Within r2SCAN+rVV10, the reaction HfCl4 → HfCl3* + Cl* on bare β-Mo2N(001) (1.44 nm² cell) (remark: not checked against measurements; r2SCAN+rVV10's magnetism here may be an artefact; the product is barely a minimum; the slab has a lower form) is found to have an energy change of reaction from isolated reactants to adsorbed products of -3.23 eV.